Calculated properties

Gd2YAg2Al (I4mm) was studied in DFT-HSE06, where its theoretical band gap equals 0.00 eV.
KAgO2 (C2/c) (+1.5% biaxial strain in the (001) plane, other dimensions held) was studied in DD-r2SCANH, where its theoretical band gap equals 4.02 eV.
Within vdW-DF3-opt1, MoSnS<sub>4</sub> (R3m, #160) (remark: doubtful: the gap is so narrow that the bands may be crossed or inverted) is found to have a theoretical band gap of 0.02 eV.
NiPtCo<sub>2</sub>Cu<sub>2</sub> (P4/mmm, #123) (-1% biaxial strain in the (001) plane) was studied in DFT (LDA), where its density of states within about 0.2 eV of the Fermi level equals 1.205 states/eV per atom, its spin polarisation near the Fermi level equals -65.11 % and its largest spin moment on one atom equals 1.660 μB.
Within DFT-PBEsol, Ba2LaSbO6 (Fm-3m) (remark: without LO-TO splitting) is found to have a highest zone-center phonon frequency of 736 cm-1.
Within PET-OMat-S (machine-learned potential), Ta2Zr2MoP5 (P-6m2) is found to have a shear modulus (Hill average) of 97.20 GPa, a Young's modulus (Hill average) of 242.2 GPa, an elastic constant C11 of 226.9 GPa, an elastic constant C12 of 89.78 GPa, an elastic constant C13 of 119.9 GPa and an elastic constant C33 of 366.2 GPa.
Within DFT-HSE06, TaAgGa2 (P4/mmm) is found to have an elastic constant C33 of 222.8 GPa, an elastic constant C44 of 55.05 GPa, a Poisson's ratio (Hill average) of 0.310, a longitudinal speed of sound in a polycrystal of 4.530 km/s, a transverse speed of sound in a polycrystal of 2.377 km/s and an elastic Debye temperature of 313.0 K.
WAg<sub>3</sub>O<sub>3</sub>F<sub>3</sub> (R3, #146) was studied in TM, where its mean electron effective mass equals 0.59 m_e.